First-principles data

Co0.5Fe1.5MnAl (No. 225), random alloy by r²SCAN (remark: The cell didn't keep the structure that is given, since it was strained by 9%, so its values are those of a distorted form) => average sphere-integrated spin moment magnitude per Co atom 1.28 μ_B, average sphere-integrated spin moment magnitude per Fe atom 2.60 μ_B, average sphere-integrated spin moment magnitude per Mn atom 3.18 μ_B, average sphere-integrated spin moment magnitude per Al atom 0.13 μ_B
Fe1.75In0.25O3 (No. 167), random alloy by r2SCAN+U => average sphere-integrated spin moment magnitude per Fe atom 3.90 μ_B
Ti5Si0.75Ga2.25 (No. 193), random alloy by r²SCAN => average sphere-integrated spin moment magnitude per Ti atom 0.19 μ_B
V0.75La0.25Pd3 (No. 221), random alloy by r²SCAN => average sphere-integrated spin moment magnitude per V atom 1.91 μ_B
MgV1.5Cr0.5O4 (No. 88), random alloy by r2SCAN+U => average sphere-integrated spin moment magnitude per Cr atom 2.42 μ_B, average sphere-integrated spin moment magnitude per V atom 1.51 μ_B
Co0.5Zn0.5TiO3 (No. 148), random alloy by r2SCAN+U => average sphere-integrated spin moment magnitude per Co atom 2.59 μ_B
Mo0.25Rh0.75O2 (No. 136), random alloy by r2SCAN+U => average sphere-integrated spin moment magnitude per Rh atom 0.24 μ_B, average sphere-integrated spin moment magnitude per Mo atom 0.61 μ_B, average sphere-integrated spin moment magnitude per O atom 0.08 μ_B
Ta0.222Cr0.778Si2 (No. 180), random alloy by r²SCAN => average sphere-integrated spin moment magnitude per Cr atom 0.22 μ_B
CaV1.25Sc0.75O4 (No. 14), random alloy by r2SCAN+U => average sphere-integrated spin moment magnitude per V atom 1.50 μ_B
Cr1.5Nb0.5B3 (Cmcm), random alloy by r²SCAN => average sphere-integrated spin moment magnitude per Cr atom 1.43 μ_B
Co0.25Sc0.75Pt3 (No. 221), random alloy by r²SCAN => average sphere-integrated spin moment magnitude per Co atom 2.42 μ_B, average sphere-integrated spin moment magnitude per Pt atom 0.10 μ_B
CoSnTa (I4/mcm), random alloy by r²SCAN => average sphere-integrated spin moment magnitude per Co atom 0.44 μ_B
Sr2V0.75Ru0.25O4 (No. 139), random alloy by r2SCAN+U (remark: One of its two starts of the spins gave no result, and may have been far lower, so its energies are only upper limits) => average sphere-integrated spin moment magnitude per V atom 0.76 μ_B, average sphere-integrated spin moment magnitude per Ru atom 1.00 μ_B
Ta1.5Cr0.5AlC (No. 194), random alloy by r²SCAN => average sphere-integrated spin moment magnitude per Cr atom 1.95 μ_B
V0.5Cr0.5B2 (No. 191), random alloy by r²SCAN => average sphere-integrated spin moment magnitude per Cr atom 1.89 μ_B, average sphere-integrated spin moment magnitude per V atom 0.28 μ_B
Ca0.25Y0.75VO3 (No. 62), random alloy by r2SCAN+U (remark: One of its two starts of the spins gave no result, and may have been far lower, so its energies are only upper limits) => average sphere-integrated spin moment magnitude per V atom 1.33 μ_B
Pd0.746Ag0.254 (No. 225), random alloy by r²SCAN => average sphere-integrated spin moment magnitude per Pd atom 0.26 μ_B
CaV0.25Al1.75O4 (No. 62), random alloy by r2SCAN+U => average sphere-integrated spin moment magnitude per V atom 1.50 μ_B
Co2MnGa0.5Sb0.5 (No. 225), random alloy by r²SCAN => average sphere-integrated spin moment magnitude per Co atom 1.06 μ_B, average sphere-integrated spin moment magnitude per Mn atom 3.27 μ_B, average sphere-integrated spin moment magnitude per Ga atom 0.07 μ_B
Co0.233Ru0.767Ga (No. 221), random alloy by r²SCAN => average sphere-integrated spin moment magnitude per Co atom 0.85 μ_B, average sphere-integrated spin moment magnitude per Ru atom 0.07 μ_B
BaRu0.5Cr1.5As2 (I4/mmm), random alloy by r²SCAN => average sphere-integrated spin moment magnitude per Cr atom 3.13 μ_B, average sphere-integrated spin moment magnitude per Ru atom 0.31 μ_B
CuTi1.5Co0.5S4 (Fd-3m), random alloy by r²SCAN => average sphere-integrated spin moment magnitude per Ti atom 0.25 μ_B, average sphere-integrated spin moment magnitude per Co atom 0.11 μ_B
Mn0.75Hf0.25CoGe (No. 62), random alloy by r²SCAN => average sphere-integrated spin moment magnitude per Hf atom 0.11 μ_B, average sphere-integrated spin moment magnitude per Mn atom 3.66 μ_B, average sphere-integrated spin moment magnitude per Co atom 0.75 μ_B, average sphere-integrated spin moment magnitude per Ge atom 0.06 μ_B
CuW0.5Mo0.5O4 (No. 2), random alloy by r²SCAN => average sphere-integrated spin moment magnitude per Cu atom 0.67 μ_B, average sphere-integrated spin moment magnitude per O atom 0.05 μ_B